DFT results

Crystal & Symmetry & Method & abs. cross section per particle volume (small sphere in water, 400–700 nm) [μm²/μm³] & abs. cross section per particle volume (small sphere in water, 700–1350 nm) [μm²/μm³] \\
\hline
cubic Pt$_3$Al & - & r2SCAN meta-GGA & 8.9 & 3.5 \\
Nb$_4$ZnGaC$_2$ & P$\bar{6}$m2 & r2SCAN meta-GGA & 12 & 5.1 \\
Y$_2$Cu$_2$Au & C2/m & r2SCAN meta-GGA & 27 & 4.8 \\
Ba$_2$Zn$_3$In$_4$Al & P$\bar{4}$m2 & r2SCAN meta-GGA & 14 & 6.7 \\
CaMg$_2$Ag$_2$Sn$_2$ & R$\bar{3}$m & r2SCAN meta-GGA & 10 & 4.7 \\
BaIrO$_3$ (barium iridate) & P6$_3$/mmc & r2SCAN meta-GGA & 1.5 & 14 \\
ScZrTiAl & P4/nmm & r2SCAN meta-GGA & 16 & 4.8 \\
Ti2NbRh3 & P4/mmm & r2SCAN meta-GGA & 11 & 4.3 \\
Sr$_2$IrIn$_2$ & C2/m & r2SCAN meta-GGA & 24 & 8.0 \\
La6RhPd5 & Immm & r2SCAN meta-GGA & 18 & 8.3 \\
ScHf$_5$Zr$_2$ & Fmm2 & r2SCAN meta-GGA & 12 & 4.7 \\
BaMg$_2$IrZn & P4/mmm & r2SCAN meta-GGA & 15 & 15 \\
VFeRu$_2$ & Fm$\bar{3}$m & r2SCAN meta-GGA & 6.5 & 2.4 \\
HfNi$_5$ & P6/mmm & r2SCAN meta-GGA & 15 & 3.4 \\
CaAg$_4$ZnGa$_2$ & R$\bar{3}$m & r2SCAN meta-GGA & 20 & 2.9 \\
ZnGa$_3$Al & P$\bar{1}$ & r2SCAN meta-GGA & 3.6 & 1.5 \\
Ba$_4$MgSb$_3$O$_{12}$ & Im$\bar{3}$m & r2SCAN meta-GGA & 0.58 & 9.6 \\
Ca$_4$Y$_3$ScSe$_8$ & R$\bar{3}$m & r2SCAN meta-GGA & 11 & 30 \\
MgPd$_5$ & C2/m & r2SCAN meta-GGA & 19 & 4.3 \\
PaHTeBr & R3m & r²SCAN+rVV10 & 8.9 & 1.4 \\
BaAu$_8$Zn$_4$ & I4/mmm & r2SCAN meta-GGA & 23 & 2.6 \\
Pd$_8$P & I4/mmm & r2SCAN meta-GGA & 16 & 3.0 \\
La2Pt8Sn & Amm2 & r2SCAN meta-GGA & 16 & 4.0 \\
YRh$_3$P$_2$ & C2/m & r2SCAN meta-GGA & 14 & 4.5 \\